First-principles data

[r2SCAN] C2CoMn in Pm, No. 6: net magnetic moment μ = 0.88 μ_B/atom
[r2SCAN] CrNi3Pt4 in I4/mmm, No. 139, -2.4% [001] uniaxial strain: net magnetic moment μ = 0.81 μ_B/atom
[r²SCAN+D3(BJ)] ReF6 in R-3, at 1 GPa: net magnetic moment μ = 0.14 μ_B/atom
[r2SCAN] GdP2Y in R-3m, No. 166, (0001) in-plane biaxial strain of -1.2%: net magnetic moment μ = 1.75 μ_B/atom
[PBEsol+SOC] MnPd9V2 in P4/mmm, No. 123: net magnetic moment μ = 0.48 μ_B/atom
[r2SCAN] ordered Sr0.5Ca0.5Mn4As2 in P2/m, No. 10 (remark: doubtful: the cells may be in different spin or electronic states, so their differences needn't come from the stated change): net magnetic moment μ = 1.83 μ_B/atom
[LDA] CoCr2Se4 in C2/m, +3% biaxial strain in the (001) plane: net magnetic moment μ = 0.93 μ_B/atom
[TM] Cd3MnS3Se in P4/mmm (remark: not the ground state): net magnetic moment μ = 0.62 μ_B/atom
[WC] Co3GeMn2 in P-3m1, No. 164: net magnetic moment μ = 1.50 μ_B/atom
[SOGGA] Mn3PtPdNi7 in Pmmm, at 3 GPa: net magnetic moment μ = 1.15 μ_B/atom
[HISS] FePt2Ni in P4/mmm, +1.5% biaxial strain in the (001) plane, other dimensions held: net magnetic moment μ = 1.44 μ_B/atom
[PBEsol+U] GdPdAl in Pnma: net magnetic moment μ = 2.43 μ_B/atom
[PBEsol] CrI6NaRb2 in P-3m1, No. 164: net magnetic moment μ = 0.30 μ_B/atom
[HSE06] MoNbSe6Ti in P3m1, No. 156: net magnetic moment μ = 0.11 μ_B/atom
[r²SCAN+rVV10] GeMnO2 in Cmc2_1, No. 36, (010) in-plane biaxial strain of +2%: net magnetic moment μ = 0.00 μ_B/atom
[r2SCAN] CoNi2RhRu2 in Cm, No. 8, 8 GPa: net magnetic moment μ = 0.73 μ_B/atom
[PBEsol] Al2CrGe in I4/mmm, No. 139, 10 GPa: net magnetic moment μ = 0.00 μ_B/atom
[r2SCAN] Au5Mo in P2/m, No. 10: net magnetic moment μ = 0.00 μ_B/atom
[PBEsol] BPd3Sm in Pm-3m, No. 221: net magnetic moment μ = 1.11 μ_B/atom
[rVV10] HfS6VZr in Cm, No. 8, ferromagnetic (010) planes stacked antiferromagnetically: net magnetic moment μ = 0.00 μ_B/atom
[r2SCAN] PbIrF6 in R-3: net magnetic moment μ = 0.12 μ_B/atom
[r2SCAN] Co4FeGa3 in P4/mmm, No. 123: net magnetic moment μ = 0.71 μ_B/atom
[PBEsol] C2CrLa in Amm2, No. 38, 2 GPa: net magnetic moment μ = 0.30 μ_B/atom
[r2SCAN] Co2HfS8Zr2 in C2/m, No. 12, at the lattice parameters of Mn2HfZr2S8 (remark: doubtful: the cell isn't fully relaxed): net magnetic moment μ = 0.46 μ_B/atom